B3LYP-D4/C-PCM predicts that the third transition state for Si–N bond breaking in silicon nitride wet etching by aqueous OH⁻ (cluster model Si(NH2)3-NHSiH3) (3 further explicit waters, etchant at 1 mol/L, associative path; at this point: Si-N breaks) has a Si-N bond distance (bond to the leaving group) of 2.487 Å and an abs(ν_imag) of 124 cm⁻¹.
DLPNO-CCSD(T)/CBS//B3LYP-D4 plus ωB97M-V/SMD solvation predicts that the HF + Ge(OH)3(GeH3) reaction yielding GeH4 + GeF(OH)3 in water (1 M undissociated species in pure water, implicit solvent only) (remark: checked against only a few measurements; the continuum hydrates HF too weakly) has a reaction free energy at 25 °C of -25.2 kJ/mol.